Calculated properties

- In5Se6 [C2/m]: r2SCAN electronic density of states near the Fermi level (within about 0.4 eV) 0.228 states/eV per atom
- Ni7PdPt8 [I4/mmm, no. 139], middle pair: HSE06 (remark: doubtful: the run may have ended in a false, metastable or unconverged electronic or spin state) electronic density of states near the Fermi level (within about 0.4 eV) 0.350 states/eV per atom, near-E_F spin polarization -31.82 %, total spin moment m_s of the cell 23.6 μB, largest atomic spin magnetic moment 1.426 μB
- Ti3VGe4Si4 [C2, no. 5], neutral interstitial hydrogen atom (H(i)), 36-atom cell: LDA electronic density of states near the Fermi level (within about 0.4 eV) 0.351 states/eV per atom
- Hf2Zr3N4 [P-3m1, no. 164], neutral zirconium-site vacancy (VZr) (3-fold site), 36-atom cell: PBEsol electronic density of states near the Fermi level (within about 0.4 eV) 0.455 states/eV per atom
- Nb3TiC2Ge2 [P3m1]: PBEsol electronic density of states near the Fermi level (within about 0.4 eV) 0.466 states/eV per atom
- Ti2NbSn [Fm-3m], As substituting for Sn, 1 in 8: PBEsol electronic density of states near the Fermi level (within about 0.4 eV) 0.739 states/eV per atom
- Ru3Pt4NiAl4 [Cm], neutral Al vacancy (next to 4 Pt and 3 Ru), 36-atom cell: PBEsol electronic density of states near the Fermi level (within about 0.4 eV) 0.779 states/eV per atom
- Sr2PdIn2Sn4 [I4/mmm]: PBEsol electronic density of states near the Fermi level (within about 0.4 eV) 0.477 states/eV per atom
- Ti4MnTe4 [I4/m, no. 87]: PBEsol electronic density of states near the Fermi level (within about 0.4 eV) 0.762 states/eV per atom, near-E_F spin polarization 7.31 %, largest atomic spin magnetic moment 2.039 μB, enthalpy of mixing ΔH_mix from the I4/m end members Ti5Te4 and Mn5Te4 -41.36 meV per atom
- MnCoAl12 [Amm2, no. 38]: BLYP electronic density of states near the Fermi level (within about 0.4 eV) 0.354 states/eV per atom
- ordered Mo1.5W1.5Al4 [Amm2, no. 38]: SCAN electronic density of states near the Fermi level (within about 0.4 eV) 0.617 states/eV per atom
- ZrPtPdIn [F-43m, no. 216]: r2SCAN+SOC electronic density of states near the Fermi level (within about 0.4 eV) 0.540 states/eV per atom